1. atomic H adsorbed on Si0.5Ge0.5(100), with OH on each dimer's Si and H on its Ge, on alternate sides of the row, θ = 0.82 nm⁻²: HSE06-D3//r²SCAN+rVV10 (remark: not checked against measurements; one random arrangement of the alloy; a bond of the surface opens) adsorption energy, defined as E(adsorbate/surface) − E(surface) − E(free adsorbate) -1.44 eV, adsorption energy relative to ½ H<sub>2</sub> 0.82 eV
2. adsorbed Zn(C<sub>2</sub>H<sub>5</sub>)F on Mo(110): optB88-vdW//rev-vdW-DF2 (remark: the same calculation in rev-vdW-DF2 missed its lab check; some starts fell apart, so it may be short-lived) energy of adsorption (negative = exothermic) -1.84 eV, formation energy relative to Zn(s), CH<sub>4</sub>(g), HF(g) and H<sub>2</sub>(g) -0.15 eV
3. Si(100)-(2×1) with one H on each dimer atom and adsorbed GeCl<sub>4</sub>, intact molecule, surface coverage 0.85 nm^-2: RPBE-D3//r²SCAN+rVV10 (remark: not checked against measurements; at best metastable, as a reacted form is lower in r2SCAN+rVV10) adsorption energy, defined as E(adsorbate/surface) − E(surface) − E(free adsorbate) -0.31 eV
4. MoOBr<sub>3</sub> surface species on tetragonal MoSi<sub>2</sub>(110) with Mo and Si in the outermost layer: optB88-vdW//rev-vdW-DF2 (remark: the same calculation in rev-vdW-DF2 missed its lab check) energy of adsorption (negative = exothermic) -4.89 eV, formation energy relative to Mo(s), HBr(g), H<sub>2</sub>O(g) and H<sub>2</sub>(g) -5.92 eV
5. B2H6 adsorbed on bare W(110), coverage 0.88 per nm², intact: rev-vdW-DF2 (remark: the same calculation in r2SCAN+rVV10 missed its lab check; partly dissociated, with a bond stretched by over 18%; at best metastable, as a reacted form is lower in r2SCAN+rVV10) adsorption energy, defined as E(adsorbate/surface) − E(surface) − E(free adsorbate) -1.29 eV
6. surface-bound CH<sub>3</sub>OH on aluminum-terminated θ-CuAl<sub>2</sub>(001): rev-vdW-DF2 (remark: this method missed its lab check) energy of adsorption (negative = exothermic) -0.80 eV, reaction energy to form it from the gases CH<sub>4</sub>, H<sub>2</sub>O and H<sub>2</sub> 0.37 eV
7. pyrrole adsorbed on amorphous HfO2 with 6.7 OH per nm², intact molecule, surface coverage 0.84 nm^-2: r²SCAN+rVV10 (remark: not checked against measurements; one small patch, and a learned potential made the glass) adsorption energy, defined as E(adsorbate/surface) − E(surface) − E(free adsorbate) -0.88 eV
8. SiHCl3 adsorbed on bare CoSi2(111), ending in a Si-Co-Si trilayer, coverage 0.91 per nm², intact: vdW-DF2 (remark: not checked against measurements; at best metastable, as a reacted form is lower in r2SCAN+rVV10) adsorption energy, defined as E(adsorbate/surface) − E(surface) − E(free adsorbate) -0.37 eV
9. N<sub>2</sub>H<sub>4</sub> adsorbed on amorphous Si<sub>3</sub>N<sub>4</sub> (NH<sub>2</sub>: 4.3 nm⁻², NH: 4.3 nm⁻²), intact molecule, surface coverage 0.86 nm^-2: rev-vdW-DF2//r²SCAN+rVV10 (remark: not checked against measurements; one small patch, and a learned potential made the glass; the surface is metastable, as it has a lower form) adsorption energy, defined as E(adsorbate/surface) − E(surface) − E(free adsorbate) -0.80 eV
10. XeF2 adsorbed on TiN(111), with a full layer of O in the places of the next N, coverage 1.08 per nm², intact: r²SCAN+rVV10 (remark: not checked against measurements; an idealized termination; at best metastable, as a reacted form is lower in r2SCAN+rVV10) adsorption energy, defined as E(adsorbate/surface) − E(surface) − E(free adsorbate) -0.31 eV
11. HBr adsorbed on bare Ir(111), coverage 0.98 per nm², intact: rev-vdW-DF2 (remark: the same calculation in r2SCAN+rVV10 missed its lab check; at best metastable, as a reacted form is lower in r2SCAN+rVV10) adsorption energy, defined as E(adsorbate/surface) − E(surface) − E(free adsorbate) -0.37 eV
12. H<sub>2</sub>O/α-cristobalite SiO<sub>2</sub>(101) with 4.9 F nm⁻², intact molecule, surface coverage 0.61 nm^-2: r²SCAN+rVV10 (remark: not checked against measurements) adsorption energy, defined as E(adsorbate/surface) − E(surface) − E(free adsorbate) -0.35 eV
13. Ta((CH3)3CN)(N(CH3)2)3 adsorbed on Al-terminated Al3Ta(110) precovered with 15.1 H per nm², simulation cell of 1.86 nm² in the surface plane: r²SCAN+rVV10//rev-vdW-DF2 (remark: the same calculation in rev-vdW-DF2 missed its lab check on clean surfaces) energy of adsorption (negative = exothermic) -1.22 eV
14. benzotriazole adsorbed on Ru(0001), with a quarter layer of O in hcp hollows (2×2), intact molecule, surface coverage 0.99 nm^-2: vdW-DF2 (remark: not checked against measurements) adsorption energy, defined as E(adsorbate/surface) − E(surface) − E(free adsorbate) -1.08 eV
15. H2O adsorbed on bare Ge(111), with adatoms and rest atoms (2×2), coverage 0.60 per nm², intact: HSE06-D3//r²SCAN+rVV10 (remark: the same calculation in r2SCAN+rVV10 missed its lab check) adsorption energy, defined as E(adsorbate/surface) − E(surface) − E(free adsorbate) -0.28 eV
16. acetylacetone (enol) adsorbed on fluorinated α-Al2O3(0001), with 15.3 bridging F per nm², coverage 0.73 per nm², intact: HSE06-D3//r²SCAN+rVV10 (remark: not checked against measurements) adsorption energy, defined as E(adsorbate/surface) − E(surface) − E(free adsorbate) -0.52 eV